First-principles data

| Compound | Functional | Remark | Result |
|---|---|---|---|
| glassy Ga0.51Si0.29W0.2O1.94 | r2SCAN+rVV10 | a learned potential made the glass; this method failed its lab check; its conductivities tend to be low | k_AF (T = 100 K) 0.308 W/mK; k_AF (T = 150 K) 0.396 W/mK; k_AF (T = 200 K) 0.451 W/mK; k_AF (T = 250 K) 0.490 W/mK; k_AF (T = 400 K) 0.558 W/mK; k_AF (T = 500 K) 0.582 W/mK |
| glassy Ta0.64Nb0.27Si0.09O2.46 | r2SCAN+rVV10 | a learned potential made the glass; this method failed its lab check; its conductivities tend to be low | k_AF (T = 100 K) 0.364 W/mK; k_AF (T = 150 K) 0.490 W/mK; k_AF (T = 200 K) 0.580 W/mK; k_AF (T = 250 K) 0.646 W/mK; k_AF (T = 400 K) 0.762 W/mK; k_AF (T = 500 K) 0.801 W/mK |
| glassy Zn0.46In0.26Zr0.15Ga0.13O1.34 | r2SCAN+rVV10 | a learned potential made the glass; this method failed its lab check; its conductivities tend to be low | k_AF (T = 600 K) 0.933 W/mK |
| glassy Al0.67Sc0.33Ox | r2SCAN+rVV10 | a learned potential made the glass; this method failed its lab check; its conductivities tend to be low | k_AF (T = 600 K) 1.70 W/mK |
| glassy silicon calcium oxynitride (Si0.75Ca0.25O1.317N0.289) | r2SCAN+rVV10 | a learned potential made the glass; this method failed its lab check; its conductivities tend to be low | k_AF (T = 600 K) 1.06 W/mK |
| glassy Se0.85As0.15 | r2SCAN+rVV10 | a learned potential made the glass; this method failed its lab check; its conductivities tend to be low | k_AF (T = 600 K) 0.135 W/mK |
| glassy C-Si (38 at.% Si, balance C, 2.567 g/cm3) | r2SCAN+rVV10 | a learned potential made the glass; this method failed its lab check; its conductivities tend to be low | k_AF (T = 600 K) 1.37 W/mK |
| glassy boron-carbon-hydrogen (25 at.% B, 61 at.% C and 14 at.% H, 2.478 g/cm3) | r2SCAN+rVV10 | a learned potential made the glass; this method failed its lab check; its conductivities tend to be low | k_AF (T = 100 K) 0.421 W/mK; k_AF (T = 150 K) 0.775 W/mK; k_AF (T = 200 K) 1.12 W/mK; k_AF (T = 250 K) 1.42 W/mK; k_AF (T = 400 K) 2.05 W/mK; k_AF (T = 500 K) 2.29 W/mK |
| glassy InZnSnOx (In:Zn:Sn = 61:28:11) | r2SCAN+rVV10 | a learned potential made the glass; this method failed its lab check; its conductivities tend to be low | k_AF (T = 100 K) 0.455 W/mK; k_AF (T = 150 K) 0.594 W/mK; k_AF (T = 200 K) 0.689 W/mK; k_AF (T = 250 K) 0.753 W/mK; k_AF (T = 400 K) 0.849 W/mK; k_AF (T = 500 K) 0.876 W/mK |
| glassy Te0.42Sb0.36Se0.22 | r2SCAN+rVV10 | a learned potential made the glass; this method failed its lab check; its conductivities tend to be low | k_AF (T = 100 K) 0.151 W/mK; k_AF (T = 150 K) 0.159 W/mK; k_AF (T = 200 K) 0.162 W/mK; k_AF (T = 250 K) 0.163 W/mK; k_AF (T = 400 K) 0.165 W/mK; k_AF (T = 500 K) 0.165 W/mK |
| glassy Te0.74Si0.26 | r2SCAN+rVV10 | a learned potential made the glass; this method failed its lab check; its conductivities tend to be low | k_AF (T = 600 K) 0.119 W/mK |
| glassy Te0.73Ge0.14Se0.13 | r2SCAN+rVV10 | a learned potential made the glass; this method failed its lab check; its conductivities tend to be low | k_AF (T = 100 K) 0.124 W/mK; k_AF (T = 150 K) 0.128 W/mK; k_AF (T = 200 K) 0.129 W/mK; k_AF (T = 250 K) 0.130 W/mK; k_AF (T = 400 K) 0.131 W/mK; k_AF (T = 500 K) 0.131 W/mK |